{"compound": "K3H2Br3", "space_group": "#12", "method": "HSE06", "calculated VBM–CBM gap [eV]": 5.97}
{"compound": "CsMgH3", "space_group": "#166", "method": "HSE06", "calculated VBM–CBM gap [eV]": 3.67}